A neutral vacant palladium site (Va<sub>Pd</sub>) in L12 TiPd<sub>3</sub> (32-atom cell) was studied in PBEsol, where its density of states N(E) averaged over approximately E<sub>F</sub> ± 0.4 eV equals 0.402 states/eV per atom.
the (11-20) rhombohedral Mg<sub>2</sub>PBr surface [R3m] (16.9 Å film) was studied in SCAN, where its electron affinity χ equals 4.04 eV.
the (010) monoclinic ordered Hf<sub>0.5</sub>Ti<sub>0.5</sub>N surface [C2/m] (4.6 Å film) was studied in PBE, where its electron work function equals 3.37 eV.
B2GaAl2P5 [R3m] was studied in PBEsol, where its V/N equals 16.7 Å³ per atom.